DFT results

We ran harmonic transition-state theory on r²SCAN+rVV10//rev-vdW-DF2 on the reaction CH* → C* + H* on Ni-terminated δ-Ni2Si(100) (axes b < a < c) precovered with 13.4 Si per nm² (cell cross-section 1.05 nm^2) (remark: the same calculation in rev-vdW-DF2 missed its lab check on clean surfaces' barriers) and found that its log10 of the forward rate constant in s⁻¹ (200 °C) is -6.0, its log10 of the forward rate constant in s⁻¹ (300 °C) is -2.6 and its log10 of the forward rate constant in s⁻¹ (400 °C) is -0.2.

We ran harmonic transition-state theory on r²SCAN+rVV10//rev-vdW-DF2 on the reaction SiIOC(CH3)(CHC(CH3)(O))* → acac* + SiI* on Co/Si-terminated CoSi2(110) (acac: acetylacetonate) (remark: the same calculation in rev-vdW-DF2 missed its lab check on barriers; the saddle has no imaginary mode on a rigid slab; the surface itself rearranges; the barrier may be too low, as DFT didn't follow the whole path) and found that its log10 of the forward rate constant in s⁻¹ (200 °C) is 6.8, its log10 of the forward rate constant in s⁻¹ (300 °C) is 7.8, its log10 of the forward rate constant in s⁻¹ (400 °C) is 8.5 and its log10 of the backward rate constant in s⁻¹ (300 °C, per site at unit coverages) is 5.0.

When the reaction Ru(dmpd)2* → Ru(CH3C(CH)CHC(CH2)CH3)(dmpd)* + H* on Ru(0001) precovered with 10.1 H per nm² (1.59 nm² cell, dmpd: 2,4-dimethylpentadienyl) is calculated with harmonic transition-state theory on RPBE//rev-vdW-DF2 (remark: the search may have missed a lower arrangement of the layer; may be too fast, as any rise to the separated fragments isn't counted; the reactant is unbound in this method, so this means little), the log10 of the forward rate constant in s⁻¹ (200 °C) is 9.5, the log10 of the forward rate constant in s⁻¹ (300 °C) is 10.2 and the log10 of the forward rate constant in s⁻¹ (400 °C) is 10.7.

When the Si2H6* → 2SiH3* step on Si-terminated NiSi2(111) + 15.6 Si/nm² (cell cross-section 1.15 nm^2) is calculated with harmonic transition-state theory on rev-vdW-DF2 (remark: this method missed its lab check on clean surfaces' barriers), the log10 of the forward rate constant in s⁻¹ (200 °C) is 0.1, the log10 of the forward rate constant in s⁻¹ (300 °C) is 2.1, the log10 of the forward rate constant in s⁻¹ (400 °C) is 3.5 and the log10 of the reaction probability per collision from the gas (300 °C) is -10.4.

We ran harmonic transition-state theory on RPBE//rev-vdW-DF2 on the reaction SiBr* → Br* + Si* on Si-terminated ZrSi2(021) (axes c < a < b) and found that its log10 of the forward rate constant in s⁻¹ (200 °C) is 4.3, its log10 of the forward rate constant in s⁻¹ (300 °C) is 5.8, its log10 of the forward rate constant in s⁻¹ (400 °C) is 6.8 and its log10 of the backward rate constant in s⁻¹ (300 °C, per site at unit coverages) is 4.0.

We ran harmonic transition-state theory on optB88-vdW//rev-vdW-DF2 on the reaction Al(acac)I* → AlI* + acac* on Al-terminated NiAl(100) (acac: acetylacetonate) (remark: the same calculation in rev-vdW-DF2 missed its lab check on barriers) and found that its log10 of the forward rate constant in s⁻¹ (200 °C) is 3.2, its log10 of the forward rate constant in s⁻¹ (300 °C) is 5.1, its log10 of the forward rate constant in s⁻¹ (400 °C) is 6.4 and its log10 of the backward rate constant in s⁻¹ (300 °C, per site at unit coverages) is 5.2.

We ran harmonic transition-state theory on optB88-vdW//rev-vdW-DF2 on the reaction Ni(CH2CHCH2)(Cp)* → Ni(cyclo[CCHCHCHCH])(CH2CHCH2)* + H* on Ni/Si-terminated NiSi(111) precovered with 1.9 (Cp) per nm² (1.54 nm² cell) (remark: the same calculation in rev-vdW-DF2 missed its lab check on clean surfaces' barriers; may be too fast, as any rise to the separated fragments isn't counted) and found that its log10 of the forward rate constant in s⁻¹ (200 °C) is 1.3, its log10 of the forward rate constant in s⁻¹ (300 °C) is 3.5, its log10 of the forward rate constant in s⁻¹ (400 °C) is 5.0 and its log10 of the reaction probability per collision from the gas (300 °C, if the layer doesn't block it) is 0.0.

We ran harmonic transition-state theory on optB88-vdW//rev-vdW-DF2 on the reaction HCl* → Cl* + H* on Al/Rh-terminated RhAl(110) precovered with 8.9 O per nm² (1.01 nm² cell) (remark: the same calculation in rev-vdW-DF2 missed its lab check on clean surfaces' barriers; the surface itself rearranges; an adsorbed state may be short-lived; only a state on top of the layer, and a chemisorbed one may have been missed; the saddle has no imaginary mode on a rigid slab; may include a further rebuilding of the surface) and found that its log10 of the forward rate constant in s⁻¹ (200 °C) is 12.0, its log10 of the forward rate constant in s⁻¹ (300 °C) is 12.0 and its log10 of the forward rate constant in s⁻¹ (400 °C) is 12.0.

We ran harmonic transition-state theory on rev-vdW-DF2 on C6H6* → CHCHCHCHCHCH* on the (100) facet of Ir (remark: this method missed its lab check on barriers) and found that its log10 of the forward rate constant in s⁻¹ (200 °C) is -2.9, its log10 of the forward rate constant in s⁻¹ (300 °C) is -0.2, its log10 of the forward rate constant in s⁻¹ (400 °C) is 1.7, its log10 of the backward rate constant in s⁻¹ (300 °C) is 2.0 and its log10 of the reaction probability per collision from the gas (300 °C) is 0.0.

When the reaction Mo(HN(CH3)2)(N(CH3)2)3(NH2)* → Mo(N(CH3)2)3(NH2)* + HN(CH3)2* on Mo/N-terminated β-Mo2N(001) is calculated with harmonic transition-state theory on rev-vdW-DF2 (remark: this method missed its lab check on barriers; the barrier may be too low, as DFT didn't follow the whole path), the log10 of the forward rate constant in s⁻¹ (200 °C) is 7.3, the log10 of the forward rate constant in s⁻¹ (300 °C) is 8.6, the log10 of the forward rate constant in s⁻¹ (400 °C) is 9.5 and the log10 of the backward rate constant in s⁻¹ (300 °C, per site at unit coverages) is -3.5.

We ran harmonic transition-state theory on optB88-vdW//rev-vdW-DF2 on the reaction AlH(CH3)I* → AlHI* + CH3* on Al/Cu-terminated θ-CuAl2(101) (remark: the same calculation in rev-vdW-DF2 missed its lab check on barriers) and found that its log10 of the forward rate constant in s⁻¹ (200 °C) is 5.3, its log10 of the forward rate constant in s⁻¹ (300 °C) is 6.5, its log10 of the forward rate constant in s⁻¹ (400 °C) is 7.3, its log10 of the backward rate constant in s⁻¹ (300 °C, per site at unit coverages) is 8.3 and its log10 of the reaction probability per collision from the gas (300 °C) is 0.0.

We ran harmonic transition-state theory on RPBE//rev-vdW-DF2 on Rh(CH2CHCH2)2* + O* → Rh(CH2CHCH2)* + CH2CH(CH2)O* on Rh(100) (remark: only an estimate, as no saddle converged) and found that its log10 of the forward rate constant in s⁻¹ (200 °C, per site at unit coverages) is 0.4, its log10 of the forward rate constant in s⁻¹ (300 °C, per site at unit coverages) is 2.4, its log10 of the forward rate constant in s⁻¹ (400 °C, per site at unit coverages) is 3.9 and its log10 of the backward rate constant in s⁻¹ (300 °C, per site at unit coverages) is 8.0.

We ran harmonic transition-state theory on rev-vdW-DF2 on Si(CH3)3(ads) → Si(CH3)2(ads) + CH3(ads) on Co(0001) (remark: this method missed its lab check on barriers) and found that its log10 of the forward rate constant in s⁻¹ (200 °C) is 8.1, its log10 of the forward rate constant in s⁻¹ (300 °C) is 8.8, its log10 of the forward rate constant in s⁻¹ (400 °C) is 9.2 and its log10 of the backward rate constant in s⁻¹ (300 °C, per site at unit coverages) is 7.3.

We ran harmonic transition-state theory on optB88-vdW//rev-vdW-DF2 on the reaction Pt(CH3)3(Cp)* → Pt(CH3)2(Cp)* + CH3* on Si-terminated PtSi(011) (axes b < a < c) precovered with 2.5 H per nm² (cell cross-section 1.58 nm^2) (remark: the same calculation in rev-vdW-DF2 missed its lab check on clean surfaces' barriers; only an estimate, as no saddle converged; may be too fast, as any rise to the separated fragments isn't counted) and found that its log10 of the forward rate constant in s⁻¹ (200 °C) is 8.9, its log10 of the forward rate constant in s⁻¹ (300 °C) is 9.6 and its log10 of the forward rate constant in s⁻¹ (400 °C) is 10.1.

We ran harmonic transition-state theory on RPBE//rev-vdW-DF2 on the reaction Al(N(CH3)2)3* + ZrF4* → Al(N(CH3)2)3F* + ZrF3* on Al-terminated D023-ZrAl3(110) and found that its log10 of the forward rate constant in s⁻¹ (200 °C, per site at unit coverages) is -1.6, its log10 of the forward rate constant in s⁻¹ (300 °C, per site at unit coverages) is 1.1, its log10 of the forward rate constant in s⁻¹ (400 °C, per site at unit coverages) is 3.0 and its log10 of the backward rate constant in s⁻¹ (300 °C, per site at unit coverages) is 9.5.

We ran harmonic transition-state theory on optB88-vdW//rev-vdW-DF2 on the surface reaction cyclo[C(CH3)(SiI3)CHCHCHCH]* → cyclo[C(CH3)(SiI2)CHCHCHCH]* + I* over the Si-terminated (210) facet of HfSi (axes b < c < a) (remark: the same calculation in rev-vdW-DF2 missed its lab check on barriers; an adsorbate has partly split; the barrier may be too low, as DFT didn't follow the whole path; it probably has a faster way to split) and found that its log10 of the forward rate constant in s⁻¹ (200 °C) is 12.5, its log10 of the forward rate constant in s⁻¹ (300 °C) is 12.4 and its log10 of the forward rate constant in s⁻¹ (400 °C) is 12.4.

When the reaction HF* + O* → OH* + F* on Al/Cu-terminated η2-CuAl(001) (axes b < c < a) is calculated with harmonic transition-state theory on optB88-vdW//rev-vdW-DF2 (remark: the same calculation in rev-vdW-DF2 missed its lab check on barriers), the log10 of the forward rate constant in s⁻¹ (200 °C, per site at unit coverages) is 12.0, the log10 of the forward rate constant in s⁻¹ (300 °C, per site at unit coverages) is 12.1, the log10 of the forward rate constant in s⁻¹ (400 °C, per site at unit coverages) is 12.3 and the log10 of the backward rate constant in s⁻¹ (300 °C, per site at unit coverages) is -2.2.

When the reaction NH* → H* + N* on Mo(321) precovered with 14.4 NH per nm² (1.11 nm² cell) is calculated with harmonic transition-state theory on r²SCAN+rVV10//rev-vdW-DF2 (remark: the same calculation in rev-vdW-DF2 missed its lab check on clean surfaces' barriers; the layer rearranges into a higher form than its reference, and a lower one may exist; the search may have missed a lower arrangement of the layer), the log10 of the forward rate constant in s⁻¹ (200 °C) is 3.8, the log10 of the forward rate constant in s⁻¹ (300 °C) is 5.4, the log10 of the forward rate constant in s⁻¹ (400 °C) is 6.5 and the log10 of the backward rate constant in s⁻¹ (300 °C, per site at unit coverages) is 0.4.

We ran harmonic transition-state theory on r²SCAN+rVV10//rev-vdW-DF2 on the reaction H2* → 2 H* on Al-terminated RuAl(100) precovered with 7.4 CH3 per nm² (cell cross-section 1.07 nm^2) (remark: the same calculation in rev-vdW-DF2 missed its lab check on clean surfaces' barriers; a stray imaginary mode, so a lower structure may lie near) and found that its log10 of the forward rate constant in s⁻¹ (200 °C) is 0.0, its log10 of the forward rate constant in s⁻¹ (300 °C) is 1.6 and its log10 of the forward rate constant in s⁻¹ (400 °C) is 2.7.

When the reaction Ti(N(CH3)2)2Cl2* + H* → Ti(N(CH3)2)2Cl* + HCl* on Si/Ti-terminated C54-TiSi2(131) (axes a < b < c) is calculated with harmonic transition-state theory on optB88-vdW//rev-vdW-DF2 (remark: the same calculation in rev-vdW-DF2 missed its lab check on barriers; a reactant or product has no intact minimum), the log10 of the forward rate constant in s⁻¹ (200 °C, per site at unit coverages) is -1.5, the log10 of the forward rate constant in s⁻¹ (300 °C, per site at unit coverages) is 1.4 and the log10 of the forward rate constant in s⁻¹ (400 °C, per site at unit coverages) is 3.4.

When the reaction CH2CN* → CH2* + CN* on Hf/N-terminated HfN(100) is calculated with harmonic transition-state theory on RPBE//rev-vdW-DF2, the log10 of the forward rate constant in s⁻¹ (200 °C) is -4.1, the log10 of the forward rate constant in s⁻¹ (300 °C) is -1.2, the log10 of the forward rate constant in s⁻¹ (400 °C) is 0.9 and the log10 of the backward rate constant in s⁻¹ (300 °C, per site at unit coverages) is 4.4.

We ran harmonic transition-state theory on RPBE//rev-vdW-DF2 on the reaction Al(C2H5)3* → Al(C2H5)2* + C2H5* on Al/Ir-terminated IrAl(110) precovered with 6.8 Cl per nm² (1.02 nm² cell) (remark: an adsorbed state may be short-lived; it may split as it lands; the saddle is mainly another motion than the bond's breaking; may be too fast, as any rise to the separated fragments isn't counted; the reactant is unbound in this method, so this means little) and found that its log10 of the forward rate constant in s⁻¹ (200 °C) is 9.6, its log10 of the forward rate constant in s⁻¹ (300 °C) is 10.1 and its log10 of the forward rate constant in s⁻¹ (400 °C) is 10.4.

We ran harmonic transition-state theory on optB88-vdW//rev-vdW-DF2 on the reaction Al(CH3CH(CH2)CH3)2(EtCp)* → Al(CH3CH(CH2)CH3)(EtCp)* + CH3CH(CH2)CH3* on Al/Co-terminated CoAl(110) (remark: the same calculation in rev-vdW-DF2 missed its lab check on barriers; the program warned about an electronic state; an adsorbate's ring lies on the surface, and has nearly left its metal) and found that its log10 of the forward rate constant in s⁻¹ (200 °C) is 9.2, its log10 of the forward rate constant in s⁻¹ (300 °C) is 9.8, its log10 of the forward rate constant in s⁻¹ (400 °C) is 10.2 and its log10 of the backward rate constant in s⁻¹ (300 °C, per site at unit coverages) is 5.4.

When the reaction SiH3N(CH3)2* → N(CH3)2* + SiH3* on Si-terminated MnP-type RhSi(011) (axes b < a < c) precovered with 3.8 N(CH3)2 per nm² (cell cross-section 1.58 nm^2) is calculated with harmonic transition-state theory on rev-vdW-DF2 (remark: this method missed its lab check on clean surfaces' barriers; an adsorbed state may be short-lived; it may split as it lands; the layer rearranges into a higher form than its reference, and a lower one may exist; only an estimate, as no saddle converged; may be too fast, as any rise to the separated fragments isn't counted), the log10 of the forward rate constant in s⁻¹ (200 °C) is 8.1, the log10 of the forward rate constant in s⁻¹ (300 °C) is 8.5 and the log10 of the forward rate constant in s⁻¹ (400 °C) is 8.9.